Calculated properties

| crystal | symmetry | method | calculated electronic band gap [eV] | lab value |
|---|---|---|---|---|
| Ta3VC4 | Cmmm | DFT (r2SCAN) | 0.00 | - |
| monoclinic RbSn2B7N7PF10 | Pc | hybrid DFT (HSE06) | 4.43 | - |
| orthorhombic barium perrhenate | Fddd | hybrid DFT (HSE06) | 5.54 | - |
| triclinic ZnC3H9P2O6N·H2O | P-1 | HSE06+D3 | 6.93 | - |
| cubic NiLa4Te4 | P-43m | DFT (r2SCAN) | 0.00 | - |
| monoclinic sodium azide | - | an optimally tuned hybrid | 7.69 | - |
| monoclinic Mg5HfO10B2 | P2/m | hybrid DFT (HSE06) | 4.00 | - |
| CuAu3Ga3AlTe8 | P2 | hybrid DFT (HSE06) | 0.69 | - |
| tetragonal TiZnCu2S4 | I-4 | DFT (r2SCAN) | 0.88 | - |
| tetragonal SnAl2CdSb4 | I-4 | hybrid DFT (HSE06) | 0.72 | - |
| triclinic silicon sesquitelluride | P1 | hybrid DFT (HSE06) | 2.57 | Si2Te3 (P-31c): band gap 2.2 eV |
| monoclinic ScPSe4 | C2/m | hybrid DFT (HSE06) | 1.72 | - |
| trigonal MoTiZnO6 | P3 | r2SCANh | 3.85 | - |
| rhombohedral ScAl3B4O12 | R32 | HSE06 with spin-orbit coupling | 5.91 | - |
| ZnBeSe2 | P-4m2 | G0W0 with spin-orbit coupling | 3.91 | - |
| hexagonal ReMgC2 | P63/mmc | DFT (r2SCAN) | 0.00 | - |
| cubic Co2BeO4 | Fd-3m | r2SCAN+U+rVV10 | 2.73 | - |
| rhombohedral GaZnYCaAs2O2 | R3m | r2SCAN+rVV10 | 0.72 | - |
| trigonal MgAs2O6 | P-31m | DD-RSH-CAM with spin-orbit coupling | 7.14 | - |
| rhombohedral Ru4ScSi3 | R-3m | DFT (r2SCAN) | 0.00 | - |
| hexagonal Zr4N3 | P63/mmc | DFT-PBEsol | 0.00 | - |
| AlF3 | Cmcm | hybrid DFT (HSE06) | 10.26 | AlF3 (R-3c): band gap 11.0 eV (approximate value) |
| rhombohedral Ga4Cd3Ag3Te10 | R32 | r2SCAN+rVV10 | 0.93 | - |
| monoclinic FeSbSe | P21/c | hybrid DFT (HSE06) | 1.18 | - |